DFT results

Task: estimate the HSE06 result for the (010) face of Ga2Al3As4Sb [Imm2] (8.2 Å film).
Answer: surface energy 0.69 J/m2